Calculated properties

- monoclinic Be$_{2}$ZnTe$_{3}$ (Cc, no. 9), temperature: 300: PBEsol phonon contribution to the thermal conductivity along c at 300 K (Peierls–Boltzmann equation, GGA-PBEsol) 18.87 W/m-K
- monoclinic In$_{5}$CuTe$_{8}$(021) surface (C2, no. 5): r²SCAN+rVV10 (remark: may be polar) E$_{surf}$ 0.52 J m-2